DFT results

ωB97X-D3(BJ) run on prereaction complex for the ligand exchange HfH₃(CH₃O)(g) + BH₃(g) → HfH₄(g) + BH₂OCH₃(g), singlet finished: entropy relative to the separated reactants at 298 K and 1 bar = -142.0 J/(mol K), Hf–B distance for the extra bond between the two reactants = 2.31 angstrom, Mayer bond order (MBO) of the additional Hf–B bond linking the reactants = 0.49, Hf–H distance for the extra bond between the two reactants = 2.15 angstrom, Mayer bond order (MBO) of the additional Hf–H bond linking the reactants = 0.26, H–B distance for the extra bond between the two reactants = 1.25 angstrom
ωB97X-D3(BJ) run on the reactant complex of the gas-phase oxidative addition Ir(Me-amd)(CO) + SiH2Cl2 → Ir(Me-amd)(SiH2Cl)Cl(CO), singlet; Me-amd: N,N'-dimethylacetamidinate finished: entropy relative to the separated reactants at 298 K and 1 bar = -177.3 J/(mol K), Hirshfeld charge of the first reactant fragment = 0.08 e
ωB97X-D3(BJ) run on reactant complex of the gas-phase addition WO2Cl2 + SiCl(CH3)3 → WO(Si(CH3)3(O))Cl3, singlet finished: entropy relative to the separated reactants at 298 K and 1 bar = -157.7 J/(mol K), Hirshfeld charge of the first reactant fragment = -0.11 e
ωB97X-D3(BJ) run on reactant complex of the gas-phase abstraction Ir(MeCp)(chd) + F → Ir(cyclo[C(CH2)CHCHCHCH])(chd) + HF, doublet; chd: 1,3-cyclohexadiene finished: entropy relative to the separated reactants at 298 K and 1 bar = -122.9 J/(mol K), Ir–F distance for the extra bond between the two reactants = 2.11 angstrom, Mayer bond order (MBO) of the additional Ir–F bond linking the reactants = 0.56, Hirshfeld charge of the first reactant fragment = 0.36 e, total spin population on the atoms of the first reactant = 0.88